HSE06 run on BaLaAlO4 in I4mm, constrained to the BaLaFeO4 lattice finished: computed band-gap energy = 4.56 eV
PBEsol+SOC run on TiPdNi2Ge2 in P4mm finished: computed band-gap energy = 0.00 eV